## Ti-substituted R3m InGaZnO4 (In-site fraction 4%, dopant density 4.9×10²⁰ cm⁻³), crystal with separate Ga and Zn layers, neutral dopants in a periodic supercell, undoped r2SCAN lattice parameters, without SOC
LAK on r2SCAN geometries results
remark: not checked against measurements; one dopant per cell can't show mixed charge states
number of free electrons per dopant: 1